DFT results

According to r2SCAN+rVV10, a surface Mo atom (bonded to H and 10 Mo, and to S of the adsorbate; 0.1 Å above the adsorbate-free surface's top heavy atom) beside reacted PhSH (split into C6H5S (on Mo) and H (on Mo)) on clean Mo(110) (coverage 0.89 per nm²) (remark: other products may be lower) has a bond distance R(Mo–H) of 2.01 angstrom, a shortest Mo–Mo bond of 2.68 angstrom, a maximum bond distance r_max(Mo–Mo) of 3.18 angstrom and a surface–adsorbate Mo–S bond length of 2.53 angstrom.